Computed values

adsorbed Ir(CH2CCH2) on Ir(111)
functional: rev-vdW-DF2
shortest bond from adsorbate Ir to surface Ir: 2.44 Å
shortest bond from adsorbate C to surface Ir: 2.06 Å
longest Ir-C bond length within the adsorbate: 2.18 Å
C-H bond length within the adsorbate: 1.10 Å
longest C-C bond length within the adsorbate: 1.50 Å